{"formula": "TiSn3S8", "sg": "P3m1", "case": "neutral S-on-Sn antisite (site 3 of 3), 48-atom cell, from the pure elements", "xc": "HSE06+D3(BJ)", "remark": "doubtful: it includes the strain energy of another functional's geometry", "formation energy [eV]": 3.64}
{"formula": "Sn3Ca4GeN8", "sg": "R-3m", "case": "neutral Ca vacancy (site 1 of 2), 32 atoms/cell", "xc": "DFT-HSE06", "calculated widest gap near the Fermi level [eV]": 2.459, "calculated gap between filled and empty levels [eV]": 0.000, "net spin moment of the cell [μB]": 2, "largest spin moment on one atom [μB]": 0.153}
{"formula": "magnesium cobalt nickel nitride (MgCoNi2N)", "sg": "P4/mmm", "xc": "PBEsol+SOC", "net magnetic moment [μB/atom]": 0.28}
{"formula": "SrPdP", "sg": "P63/mmc", "case": "As substituting for P, 1 in 8", "xc": "DFT-HSE06", "substitution energy [eV]": 0.05}
{"formula": "lutetium tantalate (LuTaO4)", "sg": "C2/m", "case": "N at the O position (next to 1 Lu and 2 Ta), sublattice concentration 1/24", "xc": "DFT-PBEsol", "calculated gap between filled and empty levels [eV]": 0.372}
{"formula": "Cu2Li2TeO6", "sg": "C2/m", "case": "neutral Cu vacancy, 33 atoms/cell", "xc": "DFT-HSE06", "remark": "doubtful", "calculated widest gap near the Fermi level [eV]": 1.270}
{"formula": "dicobalt germanide (Co2Ge)", "sg": "P4/nmm", "case": "neutral interstitial B atom, Co-rich limit, 24-atom supercell", "xc": "PET-OMat-S (machine-learned potential)", "formation energy [eV]": 0.42}
{"formula": "SnCuSbSe3", "sg": "P21/m", "xc": "HISS", "calculated band gap [eV]": 0.80}
{"formula": "Bi2S2Se", "sg": "Immm", "case": "(010) facet, film thickness 13.8 Å", "xc": "rMS-RPBEl", "remark": "doubtful: it includes the strain energy of another functional's geometry", "surface energy [J/m2]": 0.13}
{"formula": "GaP", "sg": "P42/mnm", "case": "(001) surface, 3.8 Å film", "xc": "PBEsol+D3", "electron affinity [eV]": 3.62, "measured": "GaP (cubic, F-43m): electron affinity = 3.8 eV"}
{"formula": "SnCd4S4Se", "sg": "R3m", "case": "neutral Cd vacancy (site 1 of 4), relative to the pure elements, supercell of 30 atoms", "xc": "vdW-DF-cx", "remark": "doubtful: it includes the strain energy of another functional's geometry", "formation energy [eV]": 1.22}
{"formula": "CaYPd4Ga2 intermetallic", "sg": "P-6m2", "case": "neutral Ga vacancy, relative to the pure elements, supercell of 32 atoms", "xc": "DFT-r2SCAN", "formation energy [eV]": 2.31}